formula & space group & system & theory & remark & net magnetic moment μ [μ_B/atom] \\
\hline
CrCo$_{5}$ & Amm2 & (010) surface plane, 3.7 Å thin film & DFT (PBEsol) & doubtful & 1.08 \\
Zr2FeIn & P4/mmm & (110) surface, 4.4 Å film & DFT (PBEsol) & doubtful & 0.00 \\